Calculated properties

We ran GGA-PBEsol on MnK$_{2}$Cl$_{4}$Br$_{2}$ [I4/mmm] (+2.4% uniaxial strain parallel to [001]) and found that its lattice parameter a is 6.863 angstrom, its lattice constant c is 10.05 angstrom, its D$_{calc}$ is 3.050 g/cm3, its nearest-neighbor distance averaged over all atoms is 2.555 angstrom, its shortest Br–X distance (X in the first shell) is 2.443 angstrom and its largest Br–ligand distance in the first coordination shell is 2.443 angstrom.
We ran HSE06+D3 on Ne [Fm-3m] (at 4 GPa) (remark: doubtful: two programs disagree under rVV10) and found that its lattice parameter a is 3.783 angstrom, its nearest-neighbor distance averaged over all atoms is 2.675 angstrom and its mean Ne-site bond distance (CN = 12) is 2.675 angstrom.
When Sn$_{3}$AuPd$_{12}$ [P4/mmm] is calculated with r²SCAN, the lattice parameter a is 4.006 angstrom, the lattice constant c is 15.92 angstrom, the D$_{calc}$ is 11.89 g/cm3 and the nearest-neighbor distance averaged over all atoms is 2.804 angstrom.
We ran HSE on OsBaF$_{6}$ [R$\bar{3}$m] (under 2.5 GPa pressure) and found that its lattice parameter a is 7.467 angstrom, its lattice constant c is 7.186 angstrom, its D$_{calc}$ is 6.338 g/cm3, its nearest-neighbor distance averaged over all atoms is 2.039 angstrom, its shortest Ba–X distance (X in the first shell) is 2.768 angstrom and its largest Ba–ligand distance in the first coordination shell is 2.877 angstrom.
We ran r²SCAN on Y$_{2}$LaB$_{6}$ [R$\bar{3}$m] (+2% equibiaxial strain in (0001)) and found that its lattice parameter a is 5.910 angstrom, its lattice constant c is 11.83 angstrom, its D$_{calc}$ is 5.313 g/cm3, its nearest-neighbor distance averaged over all atoms is 2.124 angstrom, its shortest Y–X distance (X in the first shell) is 2.763 angstrom and its largest Y–ligand distance in the first coordination shell is 2.765 angstrom.
When FeLa$_{3}$O$_{6}$ [Cmc2$_{1}$] is calculated with PBE+U, the lattice parameter a is 9.448 angstrom, the b lattice parameter is 11.89 angstrom and the lattice constant c is 5.734 angstrom.
When Pt$_{2}$Re$_{2}$Se$_{5}$Te$_{3}$ [P3m1] is calculated with rVV10, the lattice parameter a is 3.813 angstrom, the lattice constant c is 22.60 angstrom, the D$_{calc}$ is 8.987 g/cm3 and the nearest-neighbor distance averaged over all atoms is 2.635 angstrom.
We ran r²SCAN on Cu$_{2}$AgO$_{4}$ [Imma] (-1% equibiaxial strain in (010)) (remark: doubtful: two programs disagree under PBEsol) and found that its lattice parameter a is 5.927 angstrom.